According to harmonic transition-state theory on rev-vdW-DF2, SiH$_3$N(CH$_3$)$_2$* → SiH$_2$N(CH$_3$)$_2$* + H* on the Si/Ti-terminated C54-TiSi$_2$(131) surface (lattice parameters a < b < c) (remark: this method missed its lab check on barriers) has a log10 of the forward rate constant in s⁻¹ (200 °C) of 13.0, a log10 of the forward rate constant in s⁻¹ (300 °C) of 13.1, a log10 of the forward rate constant in s⁻¹ (400 °C) of 13.1, a log10 of the backward rate constant in s⁻¹ (300 °C, per site at unit coverages) of 7.3 and a log10 of the reaction probability per collision from the gas (300 °C) of 0.0.
According to r2SCAN, the As$_{\mathrm{Si}}$–Vac$_{\mathrm{C}}$ pair in 4H-silicon carbide (P6$_3$mc, no. 186) (at the h site of Si and the k site of C, spin moment 1 μB in charge state 0 and 0 μB in charge state -1) (remark: this method missed its lab check) has a transition level above valence band (0/-1) of 2.03 eV and a transition level below conduction band (0/-1) of 0.58 eV.
At the PBEsol ΔSCF on r2SCAN+rVV10 geometries level, an N atom (bonded to 2 H and C, and to Hf of the surface) of intact adsorbed (3-aminopropyl)triethoxysilane on hydroxylated m-HfO$_2$($\bar{1}$11) slab with 2.3 singly coordinated and 2.3 bridge-bonded OH groups per nm² of surface (θ = 0.76 nm⁻²) (remark: not checked against measurements; partly dissociated, with a bond stretched by over 18%; a bond of the surface opens) shows a core-level N 1s binding-energy shift (relative to N bonded to 2 H and C in gaseous APTES) of 0.33 eV.
At the HSE06 on r2SCAN+rVV10 geometries level, AlN with the flat-layer hexagonal structure, held unbuckled (on a wurtzite-phase (0001) template at +2% epitaxial strain) (remark: not checked against measurements) shows a highest filled level relative to the wurtzite film's (aligned at the anions) of 1.22 eV and a lowest empty level relative to the wurtzite film's (aligned at the anions) of 0.95 eV.
At the RPBE level, Cl substituting for Co at the Σ9 (221)[1-10] symmetric tilt grain boundary in fluorite CoSi2 (one impurity atom per 1.27 nm²) (remark: not checked against measurements) shows a segregation energy from a substitutional site in bulk CoSi2 (negative if bound) (most stable site) of -0.21 eV.
At the rev-vdW-DF2 level, the reaction Mo(CH2CHCH2)Cp(CO)2* → Mo(CH2CHCH2)(CO)2* + (Cp)* on Mo(110) precovered with 4.6 H per nm² (surface cell area 1.75 nm²) (remark: this method missed its lab check on clean surfaces' barriers; DFT didn't follow the whole path) shows an energy of the transition state relative to the gas-phase reactant of -3.20 eV.
At the ωB97M-V//ωB97X-D3(BJ) level, the dissociation of gas-phase BOCl⁺ into BO⁺ and Cl (remark: not checked against measurements) shows a dissociation energy at 0 K of 5.91 eV.
According to r2SCAN with HSE06 band edges, an Ag$_{\mathrm{i}}$ center in α-alumina (chemical potentials referenced to the elemental phases) (remark: a lower state may be missing; the guest may have taken a host atom's site; not checked against measurements) has a formation energy with Fermi level in mid gap of 9.25 eV and a most stable charge with Fermi level in mid gap of 1 e.